Formula & Symmetry & Case & Theory & Remark & Maximum local spin moment [μB] \\
\hline
CdCo2F6 & P-31m & (10-10) surface, 17.9 Å film & r2SCAN+rVV10 & - & 2.699 \\
monoclinic V₂CdCl₆ & C2/m & - & r²SCAN & not the ground state & 2.622 \\
tetragonal VOF (vanadium(III) oxyfluoride) & P4₁2₁2 & (001) face, 4.6 Å thick film & r2SCAN+D3(BJ)-ATM & - & 1.730 \\
HfNb2Cr2N5 & R3m & Fe substituting for Cr (site 1 of 2), 1 in 8 & r2SCAN+rVV10 & - & 3.367 \\
tetragonal Ca₃AsClBr₂ & P4/mmm & neutral As-on-Cl antisite (AsCl), 28-atom supercell & HSE & doubtful: differences from other cells or methods may come from unequal k-meshes, smearings or other settings & 0.620 \\
trigonal BaV₂CoO₈ & P-3 & (10-10) face, 4.5 Å thick film & DFT-LDA & - & 0.745 \\
Fe3Te8 & R-3 & - & HSE12 & - & 2.202 \\
tetragonal PH₄I & P4/nmm & Mo substituting for P (MoP), 1 out of 8 & rVV10 & doubtful: the result may have an error that comes from the set-up or the analysis & 0.486 \\